Calculated properties

Task: estimate the BEEF-vdW result for Y<sub>3</sub>AlO (Pm-3m, #221).
Answer: lowest optical phonon at the zone centre (negative if imaginary) 146.4 cm⁻¹

Task: estimate the DFT-HSE06 result for Ti4ZnInN2 (P-6m2).
Answer: lowest optical phonon at the zone centre (negative if imaginary) 80.15 cm⁻¹